Computed values

DFT (r2SCAN) run on Ag1 Ba1 Ge2 Pd1 in I-4m2 finished: N(EF) = 0.47 per eV per atom
r²SCAN+U run on Mg30 Mn1 O32 Ti1 in P4/mmm finished: elastic modulus c11 = 278 GPa, elastic modulus c12 = 103 GPa, elastic modulus c13 = 111 GPa, elastic modulus c33 = 288 GPa, elastic modulus c44 = 147 GPa, elastic modulus c66 = 150 GPa